DFT results

- monoclinic Li9BN4 in C2/m, no. 12: r2SCAN meta-GGA enthalpy of formation -0.6 eV/atom
- L10 CrPt: r2SCAN meta-GGA enthalpy of formation -0.5 eV/atom
- tetragonal La2HfN2Te2 in I4/mmm, no. 139: r²SCAN+rVV10 enthalpy of formation -1.9 eV/atom
- monoclinic (P3N3Br2Cl4)(Br2) in Cm, no. 8: r²SCAN+D4 enthalpy of formation -0.5 eV/atom